Q: What does r2SCAN+D3(BJ) give for germanium substituting for arsenic in thortveitite-type Ca$_{2}$As$_{2}$O$_{7}$ (1/6 substitution)?
A: The net spin moment of the cell is 1 μB and the largest spin moment on one atom is 0.689 μB.

Task: estimate the WC result for a (110)-oriented Mg$_{2}$Pd$_{3}$Zn surface [P4/mmm] (8.4 Å thick film) (remark: doubtful).
Answer: density of states within about 0.2 eV of the Fermi level 0.362 states/eV per atom

Q: What does DFT-r2SCAN give for the (11-20) surface of Pb4SnS4Te [R3m] (6.3 Å film) (remark: doubtful: the cells may differ in a second way, such as a distortion that only some of them made, so their differences needn't come from the stated change)?
A: The electron affinity is 3.83 eV.

Task: estimate the DFT-PBEsol result for a (100)-oriented Hg$_{3}$STe$_{2}$ surface [Cmc2$_{1}$] (20.0 Å thick film).
Answer: surface energy 0.15 J/m2

Task: estimate the HISS result for the (110) surface of Al2SiTe [I-42d] (10.5 Å film).
Answer: electron affinity 4.34 eV

Task: estimate the DD-r2SCANH result for Si substituting for C in HgZnC4N4Se4 [I-4] (1 in 8).
Answer: theoretical widest gap near the Fermi level 3.930 eV and theoretical gap between filled and empty levels 3.930 eV

Q: What does r2SCAN-L give for sodium substituting for titanium in Ti$_{2}$C [I4$_{1}$/amd] (1/16 substitution) (remark: doubtful: it includes the strain energy of another functional's geometry)?
A: The substitution energy is 3.62 eV.

Q: What does DFT-r2SCAN give for a neutral germanium-on-copper antisite (8-fold site) in Ca$_{2}$Cu$_{3}$AlGe$_{4}$ [P$\bar{4}$m2] (pure-element reservoirs, 30-atom supercell)?
A: The formation energy is 1.18 eV.

Task: estimate the r2SCAN+SOC result for silicon substituting for gallium (6-fold site) in Ca$_{3}$Cu$_{2}$Ga$_{9}$ [Immm] (with 5.56% silicon).
Answer: density of states within about 0.4 eV of the Fermi level 0.265 states/eV per atom

Task: estimate the DFT-r2SCAN result for a neutral lutetium-on-radium antisite in Ra$_{2}$LuMoO$_{6}$ [Fm$\bar{3}$m] (supercell size: 40 atoms).
Answer: mean outward shift of the defect site's first shell of neighbours -0.141 Å and largest shift of a host atom 0.143 Å

Task: estimate the DFT-HSE06 result for chlorine substituting for iodine (site 1 of 2) in CsCrI$_{3}$ [Pbcn] (1/24 substitution) (remark: doubtful: it includes the strain energy of another functional's geometry).
Answer: substitution energy -0.86 eV

Task: estimate the HSE06+D3(BJ) result for Th$_{2}$S$_{2}$SeH$_{2}$ [R$\bar{3}$m].
Answer: mean electron effective mass 0.62 m_e

Q: What does DFT-PBEsol give for a neutral silver-on-sodium antisite in NaAg$_{2}$PS$_{4}$ [I$\bar{4}$2m] (pure-element reservoirs, 32-atom supercell)?
A: The formation energy is 2.42 eV.

Q: What does DFT-PBEsol give for Zr3NiCu2Al3 [P-62m]?
A: The density of states within about 0.4 eV of the Fermi level is 0.593 states/eV per atom.

Task: estimate the DFT-PBEsol result for a (110)-oriented Sc$_{2}$RuZn$_{2}$ surface [I4/mmm] (4.5 Å thick film) (remark: doubtful).
Answer: density of states within about 0.2 eV of the Fermi level 0.713 states/eV per atom

Q: What does HSEsol give for the (010) surface of Y6P5As [C2/m] (6.0 Å film)?
A: The density of states within about 0.2 eV of the Fermi level is 0.243 states/eV per atom.

Q: What does DFT-HSE06 give for a (10$\bar{1}$0)-oriented UBi$_{2}$O$_{6}$ surface [P$\bar{3}$m1] (10.0 Å thick film)?
A: The surface energy is 0.73 J/m2.

Task: estimate the DFT-PBEsol result for a (010)-oriented Cd$_{3}$ZnTe$_{4}$ surface [Pmc2$_{1}$] (15.6 Å thick film).
Answer: theoretical smallest direct gap 1.178 eV

Q: What does DFT-PBEsol give for the (100) surface of Pd8Au2Te [C2/m] (20.6 Å film)?
A: The work function is 5.15 eV.

Task: estimate the DFT-r2SCAN result for a (11$\bar{2}$0)-oriented TiPd$_{4}$Al$_{3}$ surface [R$\bar{3}$m] (8.7 Å thick film).
Answer: surface energy 1.42 J/m2

Task: estimate the DFT-PBEsol result for Sr$_{2}$PtI [P2$_{1}$/m].
Answer: density of states within about 0.4 eV of the Fermi level 0.406 states/eV per atom

Task: estimate the DFT-HSE06 result for Cu$_{2}$InGaS$_{4}$ [I$\bar{4}$2m].
Answer: formation energy -0.67 eV/atom

Q: What does DFT-HSE06 give for the (11-20) surface of Rh3Zn2Sb [P-3m1] (6.5 Å film)?
A: The work function is 4.63 eV.

Q: What does PET-OMAD-S (machine-learned potential) give for a neutral germanium interstitial in Sr$_{2}$AgGe$_{2}$ [C2/m] (pure-element reservoirs, 30-atom supercell)?
A: The formation energy is 0.95 eV.

Task: estimate the HSE12 result for cadmium substituting for molybdenum in beta-MoGe$_{2}$ (1/9 substitution).
Answer: density of states within about 0.4 eV of the Fermi level 0.193 states/eV per atom

Task: estimate the DFT-HSE06 result for a (010)-oriented CdSnZnO$_{3}$ surface [P2$_{1}$/m] (8.8 Å thick film).
Answer: ionization energy 5.65 eV

Q: What does DFT-r2SCAN give for CaPtP [P2$_{1}$3]?
A: The formation energy is -1.25 eV/atom.

Q: What does DFT-r2SCAN give for MgPtGa$_{3}$ [I4mm]?
A: The volume is 17.7 Å³/atom.

Task: estimate the DFT-r2SCAN result for phosphorus substituting for nitrogen (6-fold site) in SrN [C2/m] (1/16 substitution).
Answer: lattice constant a 13.58 Å, lattice constant b 3.841 Å, lattice constant c 6.869 Å, mean distance from the doped site to its 6 nearest neighbours 2.880 Å and change in volume per atom 3.901 %

Q: What does DFT-r2SCAN give for arsenic substituting for tellurium (next to 1 Ag, 1 Cu and 2 In) in Ag$_{3}$CuIn$_{4}$Te$_{8}$ [P$\bar{4}$] (1/16 substitution)?
A: The lattice constant a is 6.370 Å, the lattice constant c is 12.85 Å, the mean distance from the doped site to its 4 nearest neighbours is 2.538 Å and the change in volume per atom is -1.631 %.

Q: What does r2SCAN+rVV10 give for a (100)-oriented LaRhNiSnSb surface [P4/nmm] (8.8 Å thick film) (remark: doubtful)?
A: The density of states within about 0.2 eV of the Fermi level is 0.508 states/eV per atom.

Task: estimate the DFT-r2SCAN result for selenium substituting for phosphorus in RbZnP [P$\bar{6}$m2] (1/12 substitution) (remark: doubtful).
Answer: substitution energy -0.27 eV